[DFT (r2SCAN)] tetragonal Fe7Co4Ga (#123): mean formation energy of a set of vacancies = 1.77 eV
[DFT (r2SCAN)] tetragonal Sm5Tl4 (#139) (remark: 4f levels left out): calculated electronic band gap = 0.00 eV
[r²SCAN+rVV10] (103)-oriented orthorhombic Sc2Ge surface (#62): work function Φ = 3.47 eV
[DFT (r2SCAN)] orthorhombic CsErZnSe3 (#63): density = 5.55 g/cc, energy relative to competing phases = -37 meV atom⁻¹; vs experiment: density = 5.66 g/cm³ (orthorhombic, 153 K, X-ray density from lattice parameters)
[DFT (r2SCAN)] (001)-oriented tetragonal Hf4TaRu5 surface (#123): γ_surf = 2.67 J m-2
[r²SCAN+rVV10] VCoP (Pnma): atomic volume = 11.3 A^3/atom
[DFT (r2SCAN)] Pd7B3 (P63mc), (10-10) surface: γ_surf = 1.60 J m-2
[DFT (r2SCAN)] hexagonal BaMo3Te3 (#176): calculated electronic band gap = 0.00 eV
[DFT (r2SCAN)] NbMnGe (P-62m), (11-21) surface: r2SCAN-calculated energy of nondissociative adsorption of H2 = -0.63 eV
[DFT (r2SCAN)] (001)-oriented monoclinic Sc2Mo surface (#11): work function Φ = 2.75 eV
[DFT (PBEsol)] hexagonal Zr5Al3C (#193): total magnetic moment per atom = 0.00 μB per atom
[DFT (r2SCAN)] MnNi4Ga3 (R-3m): RMS Fermi velocity v_F,rms = 5.34 10⁵ m/s, intraband plasma frequency for a-axis polarisation = 5.73 eV, b-axis plasma energy ħω_p = 5.73 eV, Drude plasma frequency for E ∥ c = 3.95 eV